Sb₄B₃N₃Te₃ in #143 by rev-vdW-DF2 -> ΔHf -0.6 eV per atom
CuIn₂AsTe₂ in #119 by r²SCAN+rVV10 -> ΔHf -0.3 eV per atom
Au3Ge2Si3P6 in I-43m by r²SCAN -> ΔHf -0.2 eV per atom
ScFeCo₄Ga₂ in #141 by PBEsol -> ΔHf -0.3 eV per atom
HfTaN in #129 by PBEsol -> ΔHf -1.2 eV per atom
BaRe₂C₂ in #139 by r²SCAN -> ΔHf 0.2 eV per atom
Y₂CF₂ in #186 by r²SCAN -> ΔHf -2.7 eV per atom
Cs₂Te₃ in #36 by HSE06 -> ΔHf -0.9 eV per atom
ReAlSi in Fdd2 by r²SCAN -> ΔHf -0.4 eV per atom
RuO₂H in #4 by r²SCAN -> ΔHf -1.0 eV per atom
Ag₂Cu₄Ta₂TeSe₇ in #8 by r²SCAN+rVV10 -> ΔHf -0.5 eV per atom
Na₂Mg₃F₈ in #12 by r²SCAN+rVV10 -> ΔHf -3.6 eV per atom
CaTm5MgS8 in Cmc21 by r²SCAN -> ΔHf -2.2 eV per atom
Th₃SnO₈ in #29 by HSE06 -> ΔHf -3.4 eV per atom
AgMg₄ScS₆ in #70 by r²SCAN -> ΔHf -1.6 eV per atom
LaGaO in #129 by r²SCAN -> ΔHf -2.2 eV per atom
aluminium titanate in #58 by r²SCAN -> ΔHf -3.3 eV per atom; vs measured: Al2TiO5 (Cmcm): formation enthalpy = -2625.5 kJ/mol (298 K)
YAcSb₂Te₂ in #99 by r²SCAN+rVV10 -> ΔHf -1.4 eV per atom
KSbO(OH)₄ in #2 by r²SCAN -> ΔHf -1.4 eV per atom
Y₃AlS₆ in #36 by HSE06+D3 -> ΔHf -2.2 eV per atom
ScGeTe in #164 by r²SCAN -> ΔHf -0.8 eV per atom
ZnSn7O8 in R3 by r²SCAN+rVV10 -> ΔHf -1.3 eV per atom
Li₅SrMgBi₃ in #160 by HSE06+D3 -> ΔHf -0.8 eV per atom
MgGa₂GeN₄ in #82 by r²SCAN -> ΔHf -0.7 eV per atom